Calculated properties

crystal	space group	method	remark	result	experiment
orthorhombic Sr-Pt-Ga compound SrPtGa3	Cmcm	MACE-MPA-0 (machine-learned potential)	-	shear modulus (Hill average) 22.16 GPa; Young's modulus (Hill average) 58.08 GPa; Poisson's ratio (Hill average) 0.310; longitudinal speed of sound in a polycrystal 3.219 km/s; transverse speed of sound in a polycrystal 1.688 km/s; elastic Debye temperature 203.7 K	-
cubic silver gold tin antimonide (AgAu3Sn4Sb4)	P-43m	AM05	-	shear modulus (Hill average) 7.16 GPa; Young's modulus (Hill average) 20.80 GPa; highest zone-centre vibration of the computed cell 127.2 cm⁻¹; energy of mixing from AgSnSb and AuSnSb in the F-43m structure 0.531 meV/atom; Poisson's ratio (Hill average) 0.452; longitudinal speed of sound in a polycrystal 3.017 km/s	-
triclinic PtSe4Te	P-1	r2SCAN+rVV10	-	shear modulus (Hill average) 16.50 GPa; Young's modulus (Hill average) 42.84 GPa; Poisson's ratio (Hill average) 0.298	-
BaCuO2	P4/mmm	SevenNet-0 (machine-learned potential)	-	shear modulus (Hill average) 51.62 GPa; Young's modulus (Hill average) 130.8 GPa; elastic constant C11 172.7 GPa; elastic constant C12 85.12 GPa; elastic constant C13 47.40 GPa; elastic constant C33 148.2 GPa	-
Sc7InN8	P4/mmm	PET-MAD-S 1.6 (machine-learned potential)	-	shear modulus (Hill average) 154.0 GPa; Young's modulus (Hill average) 366.3 GPa; elastic constant C11 414.5 GPa; elastic constant C12 76.13 GPa; elastic constant C13 102.8 GPa; elastic constant C33 373.9 GPa	-
tetragonal Hg2SSe	I-42d	Stillinger-Weber (force field)	-	shear modulus (Hill average) 21.31 GPa; Young's modulus (Hill average) 57.10 GPa; elastic constant C11 80.66 GPa; elastic constant C12 48.63 GPa; elastic constant C13 48.75 GPa; elastic constant C33 80.75 GPa	-
rhombohedral Y-Rh-Cu compound Y2Rh3Cu	R-3m	MACE-MPA-0 (machine-learned potential)	-	shear modulus (Hill average) 39.78 GPa; Young's modulus (Hill average) 107.8 GPa; elastic constant C11 193.5 GPa; elastic constant C12 105.2 GPa; elastic constant C13 85.69 GPa; elastic constant C33 182.3 GPa	-
FeSeO4	Pmn21	DFT-PBEsol	not the ground state	shear modulus (Hill average) 35.69 GPa; Young's modulus (Hill average) 93.74 GPa; largest spin moment on one atom 3.468 μB; Poisson's ratio (Hill average) 0.313; longitudinal speed of sound in a polycrystal 5.264 km/s; transverse speed of sound in a polycrystal 2.745 km/s	-
tetragonal cadmium tin selenide (CdSn4Se5)	I4/mmm	PET-OMat-S (machine-learned potential)	-	shear modulus (Hill average) 19.10 GPa; Young's modulus (Hill average) 50.05 GPa; elastic constant C11 71.83 GPa; elastic constant C12 44.39 GPa; elastic constant C13 13.97 GPa; elastic constant C33 107.4 GPa	-
tetragonal Ti-Mo-Fe compound Ti2MoFe	P4/mmm	PET-OMat-S (machine-learned potential)	-	shear modulus (Hill average) 50.45 GPa; Young's modulus (Hill average) 138.0 GPa; elastic constant C11 261.5 GPa; elastic constant C12 152.7 GPa; elastic constant C13 120.1 GPa; elastic constant C33 256.2 GPa	-
orthorhombic Ir-Rh-Pt-Al compound Ir5RhPt2Al8	Fmmm	PET-OMat-S (machine-learned potential)	-	shear modulus (Hill average) 98.17 GPa; Young's modulus (Hill average) 254.6 GPa; highest zone-centre vibration of the computed cell 326.5 cm⁻¹; energy of mixing from Rh3PtAl4 and Ir3PtAl4 in the Pmmm structure 0.283 meV/atom; Poisson's ratio (Hill average) 0.297; longitudinal speed of sound in a polycrystal 5.231 km/s	-
orthorhombic mercury sulfide (HgS)	Cmc21	DFT-r2SCAN	-	shear modulus (Hill average) 14.58 GPa; Young's modulus (Hill average) 40.37 GPa; Poisson's ratio (Hill average) 0.384; longitudinal speed of sound in a polycrystal 3.236 km/s; transverse speed of sound in a polycrystal 1.403 km/s; elastic Debye temperature 159.1 K	HgS (cinnabar, P3121): longitudinal speed of sound = 2.4 km/s, transverse speed of sound = 1.27 km/s; HgS (phase not stated): Debye temperature = 152 K (calorimetric, extrapolated to 0 K)
tetragonal hafnium zirconium titanium nitride (HfZrTi2N4)	P4mm	PET-MAD-S 1.6 (machine-learned potential)	-	shear modulus (Hill average) 136.7 GPa; Young's modulus (Hill average) 341.4 GPa; elastic constant C11 413.9 GPa; elastic constant C12 200.9 GPa; elastic constant C13 91.00 GPa; elastic constant C33 445.9 GPa	-
cubic potassium tantalum oxide (KTaO3)	Pm-3m	DFT-HSE06	-	shear modulus (Hill average) 137.7 GPa; Young's modulus (Hill average) 339.9 GPa; elastic constant C11 469.4 GPa; elastic constant C12 85.78 GPa; elastic constant C44 110.0 GPa; Poisson's ratio (Hill average) 0.235	shear modulus = 124 GPa, Young's modulus = 316 GPa, C11 = 393.6 GPa, C12 = 103 GPa (cubic, single crystal, 298 K), C44 = 109 GPa (cubic, single crystal, 298 K), Poisson's ratio = 0.27
monoclinic S4SiZr	P2/m	r2SCAN+D3(BJ)	-	shear modulus (Hill average) 24.51 GPa; Young's modulus (Hill average) 60.81 GPa; energy of mixing from SiS2 and ZrS2 in the P-3m1 structure 143.9 meV/atom; Poisson's ratio (Hill average) 0.241	-
triclinic Ge5S5Se	P1	PET-OMat-S (machine-learned potential)	-	shear modulus (Hill average) 21.77 GPa; Young's modulus (Hill average) 52.93 GPa; highest zone-centre vibration of the computed cell 248.0 cm⁻¹; energy of mixing from Ge5Se6 and Ge5S6 in the C2/m structure 1.006 meV/atom; Poisson's ratio (Hill average) 0.216; longitudinal speed of sound in a polycrystal 3.749 km/s	-